First-principles data

Calculations on K$_{2}$TeBr$_{4}$I$_{2}$ (I4/m) (+1.5% isotropic strain within the (001) plane) with DFT (r2SCAN) yield a volume of 38.1 Å3/atom. Calculations on MnNb$_{2}$O$_{6}$ (manganese niobium oxide) (C2/m) with r2SCAN+rVV10 yield a m$_{h}$* (harmonic average over directions) of 1.189 m_0 and a maximum spin magnetic moment on a single atom of 4.287 Bohr magnetons. With hybrid DFT (HSE06), we obtain for Pb5SeTe4 (C2/m) (+3% biaxial strain in the (010) plane) a computed direct gap E$_{g}$,dir of 1.089 eV, a strain energy per atom of 14.72 meV per atom and an average in-plane stress (σ$_{xx}$ + σ$_{yy}$)/2 (tensile > 0) of 2.241 GPa. Calculations on CaRe$_{2}$O$_{8}$ (calcium rhenium oxide) (P$\bar{3}$m1) (constrained to the CaMn$_{2}$O$_{8}$ lattice) with r2SCAN+D3(BJ) yield a computed direct gap E$_{g}$,dir of 4.434 eV. Calculations on MoNiCu intermetallic (I4mm) with DFT (r2SCAN) yield a formation energy of 0.10 eV/atom. With hybrid DFT (HSE06), we obtain for Rb$_{2}$CrBr$_{4}$ (rubidium chromium bromide) (I4/mmm) a volume of 35.4 Å3/atom. With LDA+U, we obtain for LiFeF$_{6}$ (lithium iron fluoride) (R$\bar{3}$) (remark: doubtful: it relaxed to a cell whose proportions differ from the given one's by over 8%) a magnetic moment per atom of 0.38 μB per atom. With PET-MAD-S 1.6+D3(BJ) (machine-learned potential), we obtain for Mg$_{2}$Cd$_{2}$HgSeTe$_{4}$ (Cm) (-1% isotropic strain within the (010) plane) (remark: without LO-TO splitting) a highest Γ-point phonon frequency of 292 cm^-1.